We ran HSE06 fit to orders, Monte Carlo on FeMnBO4 in No. 62 (transition: Curie) and found that its Curie temperature by the fit to orders in HSE06 is 182 K.